DFT results

formula & symmetry & case & functional & mean O–Si distance over 2 neighbors of the defect O atom in a 64-site cell with one k-point [angstrom] & mean P–Si distance over 2 neighbors of the defect P atom in a 64-site cell with one k-point [angstrom] \\
\hline
zinc-blende SiGe & F-43m & P on Ge's site next to interstitial O, an ordered alloy, charge -1, C2v symmetry & PBEsol at r2SCAN's lattice & 1.744 & 2.291 \\